Simulation summary

r2SCAN with HSE06 band edges run on zinc blende GeSi, lithium substituting for germanium finished: highest stable defect charge state = 0.00 e
harmonic transition-state theory on optB88-vdW//rev-vdW-DF2 run on the reaction CH3OH* + F* → CH3O* + HF* on Ir(211) (remark: the same calculation in rev-vdW-DF2 missed its lab check on barriers; the saddle is mainly another motion than the bond's breaking) finished: log₁₀(k_1/s⁻¹), forward step, per site with θ = 1 for each adsorbed reactant, T = 200 °C = 9.4, log₁₀(k_1/s⁻¹), forward step, per site with θ = 1 for each adsorbed reactant, T = 300 °C = 9.7, log₁₀(k_1/s⁻¹), forward step, per site with θ = 1 for each adsorbed reactant, T = 400 °C = 10.0, common logarithm of the rate constant of the back reaction in s⁻¹ per site, at 300 °C and unit coverages = 9.4
transition-state theory with Eckart tunneling on ωB97M-V//ωB97X-D3(BJ) run on gas-phase reaction CoCp(CO)2 + Si(OH)4 → Co(OSi(OH)3)(CO)2 + CpH, second reactant: a molecular model of a silanol, in a model with no Si-H; surface modeled: silica (remark: not checked against measurements; needs a change of spin, so may be far slower) finished: log10 k_HPL (triplet pathway, T = 100 °C, k in cm³/molecule/s) = -25.0, log10 k_HPL (triplet pathway, T = 200 °C, k in cm³/molecule/s) = -22.7, log10 k_HPL (triplet pathway, T = 300 °C, k in cm³/molecule/s) = -21.2, log10 k_HPL (triplet pathway, T = 400 °C, k in cm³/molecule/s) = -20.1
CCSD(T)//ωB97X-D3(BJ) run on gaseous AsF4, name: arsenic tetrafluoride (remark: not checked against measurements) finished: vertical ionization potential = 11.45 eV, IP_ad = 9.16 eV, EA_vert = 3.20 eV, adiabatic electron affinity EA_ad = 4.38 eV, vertical photodetachment energy of the anion = 5.39 eV
DFT (LDA) run on antipolar orthorhombic (Pbca) HfO2 with Ce on 6.25% of the cation sites, clamped to the polar phase's (111) plane at -1% biaxial strain, in its own lowest orientation, one quasi-random Hf30Ce2O64 cell (remark: not checked against measurements) finished: shortest lattice parameter of the pseudocubic cell = 4.972 Å, intermediate-length cell edge in the pseudocubic setting = 5.008 Å, longest pseudocubic axis = 5.173 Å
r2SCAN+rVV10 run on bare TiN(100) surface, bis(cyclopentadienyl)ruthenium adsorbed on a full inhibitor layer of butanal (bound by butanal → C4H7O* + ½ H2; 5.6 per nm²), less one molecule per cell,, 1.78 nm² supercell finished: minimum C(molecule)–H(inhibitor) distance = 2.51 Å, vertical distance of the precursor's Ru above the undisturbed layer's highest heavy atom = 1.1 Å, adsorbate net charge from Bader analysis = 0.02 e
HSE06 on r2SCAN geometries run on amorphous indium-zinc oxide (1:2 In:Zn), O atom (bonded to 4 In; 3.50 Å from the defect) at interstitial H (charge -1; as a hydroxyl; nearest metals Zn at 2.4 Å, In at 2.4 Å, In at 2.8 Å, Zn at 3.0 Å and In at 3.0 Å) (remark: such values missed their lab check; a learned potential made the glass; it may ionize in a larger cell; metals trap two of the electrons, and in HSE06 such forms are almost never as stable as charge +1) finished: ¹⁷O C_Q = -2.43 MHz
r2SCAN on r2SCAN+rVV10 geometries run on Si(111)–CH₃ (one Si–CH₃ bond on each surface Si), surface Si atom (bonded to C and 3 Si; 1.9 Å below the surface's top heavy atom; one of 9 alike) finished: ground-state QTAIM charge of Si = 0.80 e, Bader charge of Si with the core hole (hole charge included) = -0.75 e
ωB97X-D3(BJ) run on gaseous InCl2(dmp), name: dichloro(3-dimethylaminopropyl)indium finished: ∠Cl–In–Cl = 111 degrees, angle Cl-In-N = 102 degrees
r2SCAN+rVV10 run on hydrogen-covered Si(001)-(2×1) surface, apart from the reaction site, with one carbon atom directly underneath that site, reaction Si2H6(g) → SiH3* + SiH3* (dissociative adsorption) at the two atoms of one dimer (bare Si and bare Si), 2.36 nm² surface cell finished: d(Si–Si) in the product, shorter of two new bonds = 2.34 Å, newly formed Si–Si bond length in the product (longer of two) = 2.35 Å
transition-state theory on rev-vdW-DF2//r2SCAN+rVV10 run on amorphous Si3N4 with 4.3 NH2 and 4.3 NH per nm², reaction N-H* + HfCl4 → N-HfCl3* + HCl at a full inhibitor layer of 1,2-ethanedithiol (bound by ethanedithiol + NH2* → C2H5S2* + NH3; 3.4 per nm²), less one molecule per cell,, 1.16 nm² cell, gas at 10 Pa (remark: not checked against measurements; a lower path may exist; an unconfirmed saddle; its edge-sharing tetrahedra may be unusually reactive; one patch of a glass that a learned potential made; the reference layer relaxed to a lower form; the slab has a lower form; with estimated vibrations) finished: base-10 logarithm of the unimolecular rate constant from the adsorbed state in s⁻¹ at 250 °C = -2.1
rev-vdW-DF2 run on dissociation of adsorbed CH₃CH₂C(O)CHCHCHCH into adsorbed CH₃CH₂C(O)CHCHCCH and H on Mo(110) (remark: not checked against measurements) finished: reaction energy with each species adsorbed separately = -0.67 eV
r2SCAN+rVV10 run on Ti-alloyed polar Pca2₁ ZrO₂ with Ti on 9.38% of cation sites, zero external stress, one special quasi-random Zr₂₉Ti₃O₆₄ cell, domain-wall-free switching with interchange of the spacer and polar layers (remark: the band's highest image may be no saddle; another path to the same state is lower) finished: transition-state volume per cation = 35.97 Å3, calculated bandgap energy (at the transition state) = 3.93 eV
a collision-limit estimate on PBE0-D3(BJ) run on gas-phase reaction ZnMe(dmp) → ZnMe + dmp, dmp: 3-dimethylaminopropyl (remark: not checked against measurements) finished: maximum possible log10 k∞ at 200 °C, k∞ in s⁻¹ = -14.5, maximum possible log10 k∞ at 300 °C, k∞ in s⁻¹ = -8.5, maximum possible log10 k∞ at 400 °C, k∞ in s⁻¹ = -4.3
rev-vdW-DF2 on r2SCAN+rVV10 geometries run on a-AlN, reaction Al-N + H2 → Al-H + H-N of one molecule with one Al-N bond, for one 2.09 Å bond chosen for a low-energy transition state, attacked Al bonded to 4 N, leaving N bonded to 4 Al at 107°, 107° and 130° to that bond (remark: the same calculation in r2SCAN+rVV10 missed its lab check on reaction energies; a learned potential made the glass; other bonds change too; the search is unsure in glasses with a metal; the molecule falls apart with no barrier) finished: ΔE_r with respect to the isolated gas molecule and the empty glass host (exothermic if < 0) = 0.24 eV
PBE0-D3(BJ)//ωB97X-D3(BJ) run on dissociative attachment of a free electron to IrO₂(OH) (gas phase, products IrO(OH)⁻ and O) (remark: not checked against measurements) finished: minimum energy thermochemically required for the reaction at 0 K = 2.55 eV
scalar-relativistic r2SCAN run on isolated neutral H–K atom pair, lowest-energy electronic solution found, classical scattering integral over the repulsive part of the pair potential, energy as E_CM (remark: not checked against measurements) finished: elastic momentum-transfer cross section Q_m at 100 eV = 0.832 Å², elastic momentum-transfer cross section Q_m at 300 eV = 0.344 Å², elastic momentum-transfer cross section Q_m at 1000 eV = 0.0967 Å², elastic momentum-transfer cross section Q_m at 3000 eV = 0.0251 Å²
RPBE//rev-vdW-DF2 run on *SiCl₃F → *SiCl₃ + *F on t-MoSi₂(112) (tetragonal phase, Si-terminated) (remark: the reactant is unbound in this method, so this means little) finished: energy barrier for the surface reaction from the adsorbed initial state = 1.36 eV
harmonic transition-state theory on optB88-vdW//rev-vdW-DF2 run on step HF* + O* → OH* + F* on the (0001) facet of Ru (remark: the same calculation in rev-vdW-DF2 missed its lab check on barriers) finished: log₁₀(k_1/s⁻¹), forward step, per site with θ = 1 for each adsorbed reactant, T = 200 °C = 10.9, log₁₀(k_1/s⁻¹), forward step, per site with θ = 1 for each adsorbed reactant, T = 300 °C = 10.9, log₁₀(k_1/s⁻¹), forward step, per site with θ = 1 for each adsorbed reactant, T = 400 °C = 11.0, common logarithm of the rate constant of the back reaction in s⁻¹ per site, at 300 °C and unit coverages = 11.2
LAK on r2SCAN geometries run on amorphous InGaZnO₄ with a low mass density of 4.75 g cm⁻³, O atom (bonded to 1 Ga and 2 Zn at 1.84 to 2.00 Å), defect-free quenched configuration #8 (remark: such values missed their lab check; a learned potential made the glass) finished: ¹⁷O C_Q = 4.53 MHz
DFT-HSE06 run on α-Ge, vacancy adjacent to a substitutional bismuth atom, μ_tot(q = -1) = 2 μB, μ_tot(q = -2) = 1 μB (remark: the spin is unsure; depends on the cell's size) finished: charge-state transition level (−/2−) referenced to the VBM = 0.38 eV, charge-state transition level (−/2−) under the CBM = 0.42 eV
DFT-PBEsol run on polar orthorhombic (Pca21) ZrO2 with Mg on 3.12% of the cation sites and compensating vacancies on 1.56% of the O sites, (001) film at +2% biaxial strain, one quasi-random Zr31MgO63 cell (remark: not checked against measurements) finished: mean strain-clamped static permittivity, electronic plus ionic = 28.7, low-frequency dielectric constant along the growth direction at constant strain = 30.0, one third of the trace of the optical dielectric tensor = 5.41, static k value along the long a-axis at fixed strain = 23.5, ε_b at fixed strain (static) = 32.6, static k value along the polar c axis at fixed strain = 30.0
HSE06 on r2SCAN geometries run on amorphous gallium-zinc oxide (1:1 Ga:Zn), O atom (neighbours Ga at 1.82 Å (which has 3 O), Ga at 1.89 Å (4 O), Zn at 1.93 Å (3 O); 2.92 Å from the defect) at an O vacancy (charge +2; the missing O was bonded to 2 Ga and 2 Zn; nearest metals Ga at 2.5 Å, Zn at 2.6 Å, Zn at 3.0 Å, Ga at 3.1 Å and Zn at 3.1 Å) (remark: such values missed their lab check; a learned potential made the glass) finished: ¹⁷O C_Q = 6.87 MHz, asymmetry parameter η of the electric field gradient tensor = 0.10
ωB97M-V//PBE0-D3(BJ) run on gas-phase reaction RuOF → RuO + F (remark: not checked against measurements; a ground state's spin is unsure; spin-orbit coupling is treated only roughly) finished: 298 K enthalpy of reaction = 468.7 kJ mol⁻¹